Within r2SCAN, a Zn atom (bonded to 4 O; 3.87 Å from the defect) at an O vacancy holding two H (charge +2; as one H on metal and a hydroxyl; the missing O was bonded to 4 In; nearest metals In at 2.3 Å, In at 2.3 Å, In at 2.3 Å, In at 2.6 Å and Ga at 3.6 Å) in a-InGaZnO4 at a low density of 5.53 g/cm³ (remark: such values missed their lab check; a learned potential made the glass) is found to have an electric quadrupole interaction constant C_Q(⁶⁷Zn) of -21.9 MHz and an EFG asymmetry parameter η of 0.61.